Calculated properties

We ran r2SCAN meta-GGA on Mn3MoV2B4 (space group Amm2) and found that its ωp is 2.88 eV, its rms band velocity at the Fermi level is 2.78 ×10⁵ m/s, its resistivity–mean free path product (ρλ) is 18.5 ×10⁻¹⁶ Ω m², its smallest intraband plasma frequency is 2.42 eV, its highest plasma frequency ωp in any direction is 3.30 eV and its resistivity–mean free path product along the best axis is 14.5 ×10⁻¹⁶ Ω m². When CuTa (space group P4/nmm) is calculated with r2SCAN meta-GGA, the NN Cu–Cu separation is 2.48 Å and the nearest-neighbour bond length d(Ta–Cu) is 2.74 Å. We ran r2SCAN meta-GGA on Mg2AsH (space group P2_1/m) and found that its computed Eg^dir is 2.42 eV. When C13H15NO2 (space group P-1) is calculated with r2SCAN with spin–orbit coupling, the r2SCAN band gap with spin-orbit coupling is 3.21 eV. We ran r2SCAN meta-GGA on Ni4Y2Ge3Si (space group P-4m2) and found that its bulk modulus K is 139 GPa. We ran r2SCAN meta-GGA on Co14FeMn (space group Cmmm) and found that its total magnetic moment per atom is 2.07 μ_B/atom. We ran r2SCAN meta-GGA on PaSr2Na3O6 (space group C2/m) and found that its CBM effective mass is 19.00 m₀. We ran r2SCAN meta-GGA on Ni2Ti4As3 (space group Amm2) and found that its Ti 3d partial density of states at the Fermi level per eV per Ti atom is 0.92, its Ni 3d partial density of states at the Fermi level per eV per Ni atom is 0.47, its As 4s partial density of states at the Fermi level per eV per As atom is 0.007 and its As 4p partial density of states at the Fermi level per eV per As atom is 0.061.